DFT results

PBE gives the (100) surface of YNi2Si2 [I4/mmm] (5.9 Å film) a mean density of states in a window of roughly ±0.2 eV centred on E_F of 0.600 states/eV per atom.